Relaxed structures from a DFT study of Ru(cyclo[CCHCHCHCHCH]) adsorbed on Ru/Si-terminated CsCl-type RuSi(110) precovered with 14.4 Si per nm²

They can include metastable forms and reference structures, such as a clean host or a free molecule. Learned potentials proposed many of the starting structures, and made any amorphous part.

A slab (C6H5Ru33Si46), relaxed in rev-vdW-DF2 with the first 32 atoms held:
90
Lattice="10.1525 0 0 -3.3842 9.5719 0 0 0 27.5" pbc="T T F"
Ru 0.846 1.196 6
Si 3.384 1.196 6
Ru 5.922 1.196 6
Si 8.46 1.196 6
Si 0 3.59 6
Ru 2.538 3.59 6
Si 5.076 3.59 6
Ru 7.614 3.59 6
Ru -0.846 5.982 6
Si 1.692 5.982 6
Ru 4.23 5.982 6
Si 6.768 5.982 6
Si -1.692 8.375 6
Ru 0.846 8.375 6
Si 3.384 8.375 6
Ru 5.922 8.375 6
Si 0 0 8.072
Ru 2.538 0 8.072
Si 5.076 0 8.072
Ru 7.614 0 8.072
Ru -0.846 2.393 8.072
Si 1.692 2.393 8.072
Ru 4.23 2.393 8.072
Si 6.768 2.393 8.072
Si -1.692 4.786 8.072
Ru 0.846 4.786 8.072
Si 3.384 4.786 8.072
Ru 5.922 4.786 8.072
Ru -2.538 7.179 8.072
Si 0 7.179 8.072
Ru 2.538 7.179 8.072
Si 5.076 7.179 8.072
Si 3.408 1.236 10.138
Si -0.023 3.56 10.121
Ru 2.546 3.59 10.133
Ru 7.613 3.555 10.14
Ru -0.875 5.986 10.114
Si 1.661 5.956 10.134
Ru 0.829 8.369 10.12
Ru 5.918 8.391 10.126
Ru 0.852 1.205 10.182
Ru 5.912 1.19 10.173
Si 8.448 1.16 10.2
Si 5.093 3.607 10.165
Ru 4.233 5.98 10.159
Si 6.796 6.012 10.152
Si 3.381 8.332 10.161
Si -1.668 8.418 10.15
Ru 0.734 4.661 12.131
Si -1.674 4.761 12.139
Si 1.785 9.423 12.108
Si 0.027 0.008 12.224
Ru 2.69 0.107 12.234
Si 1.748 2.401 12.2
Si 6.758 2.409 12.208
Si 3.388 4.818 12.19
Ru 6.014 4.872 12.227
Ru 2.375 7.028 12.219
Si 5.133 7.146 12.161
Si -0.042 7.159 12.185
Ru -2.48 7.324 12.191
Ru 4.181 9.394 12.241
Ru 9.215 2.285 12.3
Ru 4.277 2.541 12.262
Si 4.486 0.924 14.143
Si 0.733 3.411 14.21
Si 7.473 5.803 14.284
Si -0.369 5.375 14.402
Si 8.041 2.184 14.493
Si 3.903 3.749 14.542
Si 3.108 6.106 14.468
Si 1.018 7.283 14.495
Si 4.599 7.925 14.476
Si 7.03 8.093 14.525
Si 6.692 0.266 14.557
Si 0.06 1.093 14.55
Si 6.269 3.861 14.571
Ru 2.444 1.839 14.662
Si -0.844 8.976 14.663
C 2.517 2.126 16.768
H 4.599 1.527 16.988
H 0.46 2.796 16.999
C 3.693 1.864 17.5
C 1.402 2.568 17.505
C 3.746 2.018 18.888
C 1.454 2.726 18.892
H 4.678 1.797 19.414
H 0.562 3.067 19.424
C 2.626 2.451 19.595
H 2.666 2.574 20.678

A slab (C6H5Ru33Si46), relaxed in rev-vdW-DF2 with the first 32 atoms held:
90
Lattice="10.1525 0 0 -3.3842 9.5719 0 0 0 27.5" pbc="T T F"
Ru 0.846 1.196 6
Si 3.384 1.196 6
Ru 5.922 1.196 6
Si 8.46 1.196 6
Si 0 3.59 6
Ru 2.538 3.59 6
Si 5.076 3.59 6
Ru 7.614 3.59 6
Ru -0.846 5.982 6
Si 1.692 5.982 6
Ru 4.23 5.982 6
Si 6.768 5.982 6
Si -1.692 8.375 6
Ru 0.846 8.375 6
Si 3.384 8.375 6
Ru 5.922 8.375 6
Si 0 0 8.072
Ru 2.538 0 8.072
Si 5.076 0 8.072
Ru 7.614 0 8.072
Ru -0.846 2.393 8.072
Si 1.692 2.393 8.072
Ru 4.23 2.393 8.072
Si 6.768 2.393 8.072
Si -1.692 4.786 8.072
Ru 0.846 4.786 8.072
Si 3.384 4.786 8.072
Ru 5.922 4.786 8.072
Ru -2.538 7.179 8.072
Si 0 7.179 8.072
Ru 2.538 7.179 8.072
Si 5.076 7.179 8.072
Ru 5.903 1.226 10.107
Si 8.487 1.235 10.111
Ru 2.516 3.58 10.13
Si 5.051 3.552 10.128
Ru 7.65 3.606 10.133
Ru 0.85 8.397 10.136
Si 3.407 8.414 10.142
Ru 5.918 8.362 10.136
Ru 0.839 1.173 10.199
Si 3.351 1.162 10.153
Si 0.036 3.614 10.188
Ru -0.84 5.997 10.175
Si 1.735 6 10.159
Ru 4.216 5.986 10.15
Si 6.756 5.968 10.155
Si -1.732 8.328 10.157
Ru 7.701 0.183 12.115
Si 6.796 2.397 12.124
Si 0.206 7.142 12.098
Si 5.103 0.06 12.184
Ru 4.115 2.29 12.195
Si 1.691 2.356 12.231
Si 3.434 4.737 12.154
Ru 5.851 4.676 12.188
Si 8.437 4.8 12.198
Si 5.069 7.12 12.21
Si 6.78 9.47 12.225
Ru -0.771 2.554 12.299
Ru 1.016 4.909 12.251
Ru 7.493 7.079 12.267
Ru 2.66 7.407 12.251
Ru -0.9 9.38 12.266
Si 8.903 0.718 14.145
Si -1.046 7.509 14.095
Si 5.528 3.072 14.267
Si 6.678 1.014 14.393
Si 6.943 4.918 14.432
Si 3.221 2.713 14.521
Si -1.066 3.728 14.466
Si 2.536 5.056 14.48
Si 3.743 7.067 14.521
Si 1.955 8.647 14.508
Si 3.135 0.276 14.643
Si 0.726 2.059 14.602
Si 0.3 5.636 14.554
Ru -2.608 9.137 14.63
Si 6.15 7.093 14.905
C 6.904 7.784 16.509
H 9.108 0.042 16.702
H -1.979 6.036 16.825
C 6.647 9.104 16.983
C -2.193 7.059 17.15
C 0.654 0.085 18.032
C -1.468 7.604 18.19
H 0.428 1.096 18.378
C -1.722 8.923 18.623
H -0.69 7.012 18.676
H -1.131 9.353 19.433

A slab (C6H5Ru33Si46), relaxed in rev-vdW-DF2 with the first 32 atoms held:
90
Lattice="10.1525 0 0 -3.3842 9.5719 0 0 0 27.5" pbc="T T F"
Ru 0.846 1.196 6
Si 3.384 1.196 6
Ru 5.922 1.196 6
Si 8.46 1.196 6
Si 0 3.59 6
Ru 2.538 3.59 6
Si 5.076 3.59 6
Ru 7.614 3.59 6
Ru -0.846 5.982 6
Si 1.692 5.982 6
Ru 4.23 5.982 6
Si 6.768 5.982 6
Si -1.692 8.375 6
Ru 0.846 8.375 6
Si 3.384 8.375 6
Ru 5.922 8.375 6
Si 0 0 8.072
Ru 2.538 0 8.072
Si 5.076 0 8.072
Ru 7.614 0 8.072
Ru -0.846 2.393 8.072
Si 1.692 2.393 8.072
Ru 4.23 2.393 8.072
Si 6.768 2.393 8.072
Si -1.692 4.786 8.072
Ru 0.846 4.786 8.072
Si 3.384 4.786 8.072
Ru 5.922 4.786 8.072
Ru -2.538 7.179 8.072
Si 0 7.179 8.072
Ru 2.538 7.179 8.072
Si 5.076 7.179 8.072
Si 3.408 1.236 10.138
Si -0.024 3.56 10.121
Ru 2.546 3.59 10.133
Ru 7.612 3.555 10.14
Ru -0.876 5.986 10.114
Si 1.661 5.956 10.135
Ru 0.829 8.369 10.121
Ru 5.918 8.391 10.126
Ru 0.852 1.205 10.182
Ru 5.911 1.19 10.173
Si 8.448 1.16 10.199
Si 5.092 3.607 10.165
Ru 4.232 5.98 10.16
Si 6.796 6.013 10.152
Si 3.38 8.332 10.161
Si -1.668 8.418 10.15
Ru 0.733 4.66 12.131
Si -1.674 4.761 12.139
Si 1.785 9.423 12.108
Si 0.027 0.007 12.224
Ru 2.69 0.107 12.234
Si 1.748 2.4 12.2
Si 6.757 2.409 12.207
Si 3.388 4.818 12.191
Ru 6.014 4.872 12.227
Ru 2.374 7.027 12.22
Si 5.133 7.146 12.161
Si -0.042 7.159 12.185
Ru -2.481 7.324 12.19
Ru 4.18 9.394 12.241
Ru 9.214 2.285 12.3
Ru 4.277 2.542 12.263
Si 4.483 0.924 14.144
Si 0.728 3.408 14.208
Si 7.471 5.801 14.283
Si -0.37 5.374 14.402
Si 8.038 2.182 14.492
Si 3.9 3.745 14.545
Si 3.106 6.103 14.469
Si 1.017 7.281 14.495
Si 4.596 7.923 14.475
Si 7.027 8.09 14.526
Si 6.69 0.264 14.557
Si 0.056 1.09 14.55
Si 6.266 3.859 14.569
Ru 2.439 1.836 14.663
Si -0.846 8.973 14.66
C 2.497 2.111 16.771
H 4.561 1.462 17.008
H 0.454 2.83 16.986
C 3.659 1.817 17.514
C 1.385 2.575 17.499
C 3.7 1.96 18.903
C 1.425 2.723 18.888
H 4.62 1.713 19.438
H 0.536 3.082 19.412
C 2.583 2.415 19.601
H 2.614 2.53 20.685

A slab (C6H5Ru33Si46), relaxed in rev-vdW-DF2 with the first 32 atoms held:
90
Lattice="10.1525 0 0 -3.3842 9.5719 0 0 0 27.5" pbc="T T F"
Ru 0.846 1.196 6
Si 3.384 1.196 6
Ru 5.922 1.196 6
Si 8.46 1.196 6
Si 0 3.59 6
Ru 2.538 3.59 6
Si 5.076 3.59 6
Ru 7.614 3.59 6
Ru -0.846 5.982 6
Si 1.692 5.982 6
Ru 4.23 5.982 6
Si 6.768 5.982 6
Si -1.692 8.375 6
Ru 0.846 8.375 6
Si 3.384 8.375 6
Ru 5.922 8.375 6
Si 0 0 8.072
Ru 2.538 0 8.072
Si 5.076 0 8.072
Ru 7.614 0 8.072
Ru -0.846 2.393 8.072
Si 1.692 2.393 8.072
Ru 4.23 2.393 8.072
Si 6.768 2.393 8.072
Si -1.692 4.786 8.072
Ru 0.846 4.786 8.072
Si 3.384 4.786 8.072
Ru 5.922 4.786 8.072
Ru -2.538 7.179 8.072
Si 0 7.179 8.072
Ru 2.538 7.179 8.072
Si 5.076 7.179 8.072
Ru 0.848 1.205 10.146
Ru 5.907 1.204 10.145
Ru 2.533 3.595 10.143
Ru 7.612 3.576 10.122
Ru -0.86 5.979 10.134
Si 3.387 8.325 10.142
Si -1.662 8.432 10.147
Ru 0.83 8.373 10.118
Ru 5.924 8.373 10.107
Si 3.381 1.243 10.156
Si 8.447 1.161 10.166
Si -0.007 3.568 10.163
Si 5.101 3.613 10.161
Si 1.657 5.952 10.162
Ru 4.237 5.98 10.166
Si 6.804 6.01 10.161
Si 1.809 9.431 12.059
Si 0.021 0.008 12.175
Ru 2.712 0.153 12.208
Ru 9.228 2.276 12.199
Si 6.757 2.411 12.193
Ru 4.284 2.539 12.232
Si -1.645 4.733 12.169
Ru 0.775 4.702 12.215
Si 3.41 4.829 12.175
Ru 6.052 4.875 12.238
Ru 2.381 7.054 12.226
Si 5.132 7.147 12.193
Si -0.053 7.187 12.207
Ru -2.478 7.346 12.179
Ru 4.196 9.408 12.176
Si 1.645 2.441 12.355
Si 4.514 0.894 14.051
Si 7.488 5.99 14.284
Si 0.152 1.38 14.354
Si 4.147 3.786 14.4
Si -0.398 5.409 14.408
Si 7.072 8.358 14.445
Si 6.746 0.292 14.487
Si 8.083 2.226 14.458
Si 2.988 6.033 14.452
Si 0.931 7.405 14.499
Si 4.584 7.888 14.498
Ru 2.523 1.927 14.594
Si 1.393 4.026 14.611
Si 6.457 3.988 14.634
Si -0.828 9.055 15.079
C 2.403 0.526 16.67
H 4.389 1.449 16.702
C 3.354 1.521 17.042
H -2.964 9.328 17.148
C 1.165 0.522 17.381
C 3.048 2.481 18.033
H 3.799 3.23 18.294
C 0.886 1.46 18.357
C 1.823 2.463 18.673
H -0.069 1.422 18.885
H 1.59 3.207 19.436

A slab (C6H5Ru33Si46), relaxed in rev-vdW-DF2 with the first 32 atoms held:
90
Lattice="10.1525 0 0 -3.3842 9.5719 0 0 0 27.5" pbc="T T F"
Ru 0.846 1.196 6
Si 3.384 1.196 6
Ru 5.922 1.196 6
Si 8.46 1.196 6
Si 0 3.59 6
Ru 2.538 3.59 6
Si 5.076 3.59 6
Ru 7.614 3.59 6
Ru -0.846 5.982 6
Si 1.692 5.982 6
Ru 4.23 5.982 6
Si 6.768 5.982 6
Si -1.692 8.375 6
Ru 0.846 8.375 6
Si 3.384 8.375 6
Ru 5.922 8.375 6
Si 0 0 8.072
Ru 2.538 0 8.072
Si 5.076 0 8.072
Ru 7.614 0 8.072
Ru -0.846 2.393 8.072
Si 1.692 2.393 8.072
Ru 4.23 2.393 8.072
Si 6.768 2.393 8.072
Si -1.692 4.786 8.072
Ru 0.846 4.786 8.072
Si 3.384 4.786 8.072
Ru 5.922 4.786 8.072
Ru -2.538 7.179 8.072
Si 0 7.179 8.072
Ru 2.538 7.179 8.072
Si 5.076 7.179 8.072
Si 0.014 3.628 10.135
Ru 2.541 3.582 10.133
Si 5.046 3.554 10.138
Ru 7.615 3.608 10.121
Ru -0.859 6.009 10.114
Si 1.712 6.014 10.121
Ru 0.877 8.389 10.14
Ru 5.907 8.375 10.126
Ru 0.849 1.195 10.16
Si 3.373 1.175 10.165
Ru 5.924 1.209 10.173
Si 8.5 1.215 10.162
Si 6.736 5.946 10.15
Ru 4.225 5.974 10.182
Si -1.711 8.34 10.152
Si 3.414 8.399 10.199
Si 6.939 2.355 12.109
Ru 0.927 4.934 12.132
Si 0.03 7.17 12.139
Si 5.057 0.005 12.207
Ru 7.766 0.106 12.241
Si 1.663 2.379 12.19
Ru -0.758 2.598 12.219
Ru 5.872 4.607 12.234
Si 3.395 4.732 12.2
Si -1.688 4.832 12.186
Ru 7.498 7.077 12.19
Si 5.079 7.152 12.223
Si -3.335 9.53 12.162
Ru -0.897 9.457 12.227
Ru 4.106 2.3 12.262
Ru 2.609 7.302 12.299
Si 5.7 2.641 14.146
Si 2.105 5.351 14.211
Si -1.288 7.771 14.283
Si -0.113 5.736 14.402
Si 9.292 0.201 14.478
Si 0.356 2.214 14.468
Si 2.844 2.251 14.542
Si 8.703 3.792 14.494
Si 4.066 6.761 14.545
Si 6.559 7.424 14.525
Si 2.315 8.444 14.491
Si 7.059 0.782 14.558
Si 0.142 9.554 14.57
Ru 4.159 4.265 14.663
Si 6.487 4.982 14.662
C 3.924 4.125 16.771
H 5.131 2.327 16.997
H 2.66 5.882 16.998
C 4.539 3.091 17.508
C 3.171 5.059 17.506
C 4.421 3.007 18.898
C 3.05 4.976 18.896
H 4.92 2.192 19.427
H 2.459 5.727 19.426
C 3.675 3.95 19.603
H 3.581 3.885 20.687

A slab (Ru32Si46), relaxed in rev-vdW-DF2 with the first 32 atoms held:
78
Lattice="10.1525 0 0 -3.3842 9.5719 0 0 0 27.5" pbc="T T F"
Ru 0.846 1.196 6
Si 3.384 1.196 6
Ru 5.922 1.196 6
Si 8.46 1.196 6
Si 0 3.59 6
Ru 2.538 3.59 6
Si 5.076 3.59 6
Ru 7.614 3.59 6
Ru -0.846 5.982 6
Si 1.692 5.982 6
Ru 4.23 5.982 6
Si 6.768 5.982 6
Si -1.692 8.375 6
Ru 0.846 8.375 6
Si 3.384 8.375 6
Ru 5.922 8.375 6
Si 0 0 8.072
Ru 2.538 0 8.072
Si 5.076 0 8.072
Ru 7.614 0 8.072
Ru -0.846 2.393 8.072
Si 1.692 2.393 8.072
Ru 4.23 2.393 8.072
Si 6.768 2.393 8.072
Si -1.692 4.786 8.072
Ru 0.846 4.786 8.072
Si 3.384 4.786 8.072
Ru 5.922 4.786 8.072
Ru -2.538 7.179 8.072
Si 0 7.179 8.072
Ru 2.538 7.179 8.072
Si 5.076 7.179 8.072
Si 3.365 1.181 10.133
Ru 2.537 3.591 10.142
Si 5.057 3.555 10.134
Ru 7.616 3.6 10.124
Si 6.75 5.967 10.133
Si -1.711 8.341 10.134
Ru 0.848 8.386 10.124
Ru 5.921 8.377 10.142
Ru 0.851 1.198 10.152
Ru 5.927 1.209 10.153
Si 8.495 1.234 10.166
Si 0.036 3.627 10.169
Ru -0.841 5.995 10.153
Si 1.727 6.02 10.166
Ru 4.235 5.984 10.152
Si 3.421 8.413 10.169
Si 5.027 0.024 12.128
Si 8.411 4.81 12.128
Ru 7.752 0.142 12.23
Ru 4.136 2.292 12.231
Si 1.687 2.359 12.235
Si 6.817 2.389 12.174
Ru -0.773 2.592 12.216
Ru 5.841 4.677 12.207
Si 3.419 4.775 12.168
Ru 0.984 4.928 12.23
Si 5.072 7.145 12.235
Ru 7.52 7.078 12.231
Si 0.048 7.174 12.174
Ru 2.612 7.377 12.216
Ru -0.928 9.463 12.206
Si -3.349 9.561 12.167
Si 5.552 3.124 14.29
Si -1.216 7.91 14.29
Si 3.575 0.281 14.402
Si 9.246 0.312 14.432
Si -0.986 4.054 14.38
Si 2.477 5.099 14.433
Si 6.958 5.068 14.403
Si 2.398 8.84 14.381
Si 7.085 1.215 14.462
Si 0.5 2.205 14.464
Si 3.125 2.653 14.527
Si 0.316 6.001 14.462
Si 3.885 6.991 14.464
Si 6.511 7.439 14.527
